DFT results

We ran r²SCAN+rVV10 on OsW2Te4 (osmium tungsten telluride) in P-1 and found that its magnetic moment per atom is 0.00 μ_B/atom. When the (120) surface plane of LaSiAsP2 in Pna21 is calculated with r²SCAN, the E_surf is 0.69 J/m2. When RbNaIn2Te4 (rubidium sodium indium telluride) in P4/mcc is calculated with r²SCAN+rVV10, the enthalpy of formation is -0.81 eV/atom. When Li2Ag4Te3 (lithium silver telluride) in P3m1 is calculated with Meep, on r²SCAN+D4 with the gap of HSE06, the 248 nm extinction ratio as a wire-grid polarizer is 41.9 dB and the 248 nm transmittance as a wire-grid polarizer is 40 %. We ran optB86b-vdW on LaMgSb2 (lanthanum magnesium antimonide) in Pbcm and found that its volume is 28.1 Å^3/atom. We ran GGA-PBEsol on ScMg9N2 (scandium magnesium nitride) in R3m and found that its resistivity of a square wire of width 8 nm at 300 K is 15.1 μΩ cm. We ran HSE on BaMgPt2O6 (barium magnesium platinum oxide) in C2221 and found that its lattice thermal conductivity along the most conductive direction at 300 K from the Boltzmann transport equation with HSE06 is 18.37 W/(m K). We ran HSE on Sb3O3(BO3) in P-1 and found that its enthalpy of formation is -1.58 eV/atom.